1. niobium tungsten molybdenum selenide NbW2MoSe8 in No. 187: r2SCAN (remark: doubtful: it includes the strain energy of another functional's geometry) formation energy -0.7 eV/atom
2. AgGaSSe in Cc: PET-OMat-S (machine-learned potential) formation energy -0.5 eV/atom